Calculated properties

Q: What does r²SCAN give for tetragonal NiPt₁₅Zn₄ [#123]?
A: The occupation n_3d per Ni atom is 8.7, the Ni 3d-band center vs. EF (occupied states) is -1.97 eV, the occupation n_5d per Pt atom is 9.0, the Pt 5d-band center vs. EF (occupied states) is -3.42 eV, the occupation n_3d per Zn atom is 10 and the Zn 3d-band center vs. EF (occupied states) is -7.17 eV.

Q: What does r²SCAN give for cubic LaPtSi [#198]?
A: The occupation n_3p per Si atom is 2.9 and the Si 3p-band center vs. EF (occupied states) is -3.22 eV.

Task: estimate the r²SCAN result for tetragonal Zr₂PtBe₂ [#127].
Answer: occupation n_4d per Zr atom 2.9, Zr 4d-band center vs. EF (occupied states) -1.90 eV, occupation n_5d per Pt atom 8.8 and Pt 5d-band center vs. EF (occupied states) -3.78 eV

Q: What does r2SCAN+rVV10 give for triclinic C₁₆H₁₂N₆S₄Zn [#2]?
A: The occupation n_1s per H atom is 0.6, the hydrogen 1s band centre (filled states only, valence band top at zero) is -6.78 eV, the occupation n_3p per S atom is 4.0 and the sulfur 3p band centre (filled states only, valence band top at zero) is -2.96 eV.

Task: estimate the r²SCAN result for Ca2La3Pt2 [C2/m].
Answer: occupation n_5d per La atom 2.3, La 5d-band center vs. EF (occupied states) -1.83 eV, occupation n_4f per La atom 0.1, La 4f-band center vs. EF (occupied states) -2.35 eV, occupation n_5d per Pt atom 9.0 and Pt 5d-band center vs. EF (occupied states) -3.56 eV

Q: What does r²SCAN give for tetragonal Ag₂Zn₂Sn [#127]?
A: The occupation n_5p per Sn atom is 2.9 and the Sn 5p-band center vs. EF (occupied states) is -3.71 eV.

Q: What does r²SCAN give for La3Ir2PdSn3 [P-62m]?
A: The occupation n_4d per Pd atom is 9.2, the Pd 4d-band center vs. EF (occupied states) is -3.48 eV, the occupation n_5s per Sn atom is 1.4, the Sn 5s-band center vs. EF (occupied states) is -7.55 eV, the occupation n_5p per Sn atom is 2.7 and the Sn 5p-band center vs. EF (occupied states) is -2.74 eV.

Q: What does r²SCAN give for hexagonal Dy₃FeGaSe₇ [#173]?
A: The occupation n_4p per Se atom is 4.7 and the selenium 4p band centre (filled states only, valence band top at zero) is -3.01 eV.

Q: What does r²SCAN give for monoclinic PbSnV₂O₈ [#12]?
A: The occupation n_6s per Pb atom is 1.9, the lead 6s band centre (filled states only, valence band top at zero) is -4.93 eV, the occupation n_6p per Pb atom is 0.7, the lead 6p band centre (filled states only, valence band top at zero) is -2.97 eV, the occupation n_5s per Sn atom is 0.6 and the tin 5s band centre (filled states only, valence band top at zero) is -6.66 eV.

Q: What does r²SCAN give for tetragonal La₂MgPd₄Si₃ [#115]?
A: The occupation n_5d per La atom is 2.2, the La 5d-band center vs. EF (occupied states) is -2.45 eV, the occupation n_4f per La atom is 0.2, the La 4f-band center vs. EF (occupied states) is -2.04 eV, the occupation n_4d per Pd atom is 9.3 and the Pd 4d-band center vs. EF (occupied states) is -3.75 eV.

Q: What does r²SCAN give for In2O3 [P63/mmc]?
A: The occupation n_5s per In atom is 0.6, the indium 5s band centre (filled states only, valence band top at zero) is -4.46 eV, the occupation n_5p per In atom is 0.7, the indium 5p band centre (filled states only, valence band top at zero) is -2.74 eV, the occupation n_2p per O atom is 4.9 and the oxygen 2p band centre (filled states only, valence band top at zero) is -1.91 eV.

Task: estimate the r²SCAN result for tetragonal lithium nitride hydride (Li₄NH) [#88].
Answer: occupation n_2p per N atom 5.0, nitrogen 2p band centre (filled states only, valence band top at zero) -0.76 eV, occupation n_1s per H atom 1.5 and hydrogen 1s band centre (filled states only, valence band top at zero) -3.67 eV

Q: What does r²SCAN give for orthorhombic La₆In₅Sn [#65]?
A: The occupation n_5d per La atom is 2.2, the La 5d-band center vs. EF (occupied states) is -1.91 eV, the occupation n_4f per La atom is 0.1, the La 4f-band center vs. EF (occupied states) is -1.15 eV, the occupation n_5s per In atom is 1.2 and the In 5s-band center vs. EF (occupied states) is -5.50 eV.

Task: estimate the r²SCAN result for Hf3Ti2In3 [P63/mcm].
Answer: occupation n_5d per Hf atom 3.0, Hf 5d-band center vs. EF (occupied states) -1.47 eV, occupation n_3d per Ti atom 2.8, Ti 3d-band center vs. EF (occupied states) -1.15 eV, occupation n_5s per In atom 1.1 and In 5s-band center vs. EF (occupied states) -5.97 eV

Q: What does r2SCAN+rVV10 give for orthorhombic C₁₁H₁₂Au₂Cl₈N₂ [#46]?
A: The occupation n_2p per C atom is 2.8, the carbon 2p band centre (filled states only, valence band top at zero) is -4.93 eV, the occupation n_3p per Cl atom is 5.4 and the chlorine 3p band centre (filled states only, valence band top at zero) is -1.38 eV.

Q: What does r²SCAN give for monoclinic La₂ZnAl₂ [#12]?
A: The occupation n_3p per Al atom is 2.4 and the Al 3p-band center vs. EF (occupied states) is -1.67 eV.

Task: estimate the r²SCAN result for MnRh5Se8 [F-43m].
Answer: occupation n_3d per Mn atom 5.4, manganese 3d band centre (filled states only, valence band top at zero) -3.13 eV, occupation n_4d per Rh atom 8.0, rhodium 4d band centre (filled states only, valence band top at zero) -2.54 eV, occupation n_4p per Se atom 4.4 and selenium 4p band centre (filled states only, valence band top at zero) -3.76 eV

Task: estimate the r2SCAN+rVV10 result for monoclinic C₁₂H₈CdN₈ [#15].
Answer: occupation n_1s per H atom 0.7 and hydrogen 1s band centre (filled states only, valence band top at zero) -6.17 eV

Q: What does r²SCAN give for Cu8Ga3 [C2/m]?
A: The occupation n_3d per Cu atom is 9.7, the Cu 3d-band center vs. EF (occupied states) is -3.46 eV, the occupation n_4s per Ga atom is 1.3, the Ga 4s-band center vs. EF (occupied states) is -7.28 eV, the occupation n_4p per Ga atom is 2.8 and the Ga 4p-band center vs. EF (occupied states) is -4.14 eV.

Task: estimate the r²SCAN result for tetragonal Sr₂Rh₄IrSn₃ [#115].
Answer: occupation n_4d per Rh atom 8.5, Rh 4d-band center vs. EF (occupied states) -2.43 eV, occupation n_5d per Ir atom 8.1, Ir 5d-band center vs. EF (occupied states) -2.60 eV, occupation n_5s per Sn atom 1.5 and Sn 5s-band center vs. EF (occupied states) -7.87 eV

Task: estimate the r²SCAN result for hexagonal Gd₂RhAl₃ [#194].
Answer: occupation n_3p per Al atom 2.2 and Al 3p-band center vs. EF (occupied states) -2.91 eV

Q: What does r²SCAN give for tetragonal Hf₄VZn₃ [#123]?
A: The occupation n_5d per Hf atom is 3.4, the Hf 5d-band center vs. EF (occupied states) is -1.95 eV, the occupation n_3d per V atom is 3.8, the V 3d-band center vs. EF (occupied states) is -1.84 eV, the occupation n_3d per Zn atom is 9.9 and the Zn 3d-band center vs. EF (occupied states) is -7.38 eV.

Q: What does r²SCAN give for orthorhombic La₂Cu₃Sn₆ [#63]?
A: The occupation n_5d per La atom is 2.3, the La 5d-band center vs. EF (occupied states) is -2.35 eV, the occupation n_4f per La atom is 0.2, the La 4f-band center vs. EF (occupied states) is -1.65 eV, the occupation n_3d per Cu atom is 9.7 and the Cu 3d-band center vs. EF (occupied states) is -3.26 eV.

Task: estimate the r2SCAN+rVV10 result for C14H11KO4 [C2/c].
Answer: occupation n_2p per O atom 4.7 and oxygen 2p band centre (filled states only, valence band top at zero) -3.03 eV